Crystal; Functional; Remark; Highest zone-center phonon frequency [cm-1]; measured
cubic perovskite potassium niobate; GGA-PBEsol; without LO-TO splitting; 487; highest zone-centre phonon 815 cm⁻¹ (cubic, 1180 K, LO3 mode, IR reflectance)